Calculations on an O atom (bonded to 1 In, 1 Ga and 1 Zn; 3.65 Å from the defect) at interstitial H (charge +1; as a hydroxyl; nearest metals Ga at 2.3 Å, Zn at 2.6 Å, In at 2.6 Å, Zn at 3.1 Å and Zn at 3.4 Å) in low-density non-crystalline InGaZnO4 (mass density 5.24 g/cm³) with DFT (r2SCAN) (remark: such values missed their lab check; a learned potential made the glass) yield a ¹⁷O C_Q of 5.14 MHz and an asymmetry parameter η of the electric field gradient tensor of 0.69.